DFT results

1. InGaBAs3 (P3m1): PET-OMAD-S (machine-learned potential) lowest Γ-point phonon frequency excluding acoustic modes (imaginary reported as negative) 43.81 cm-1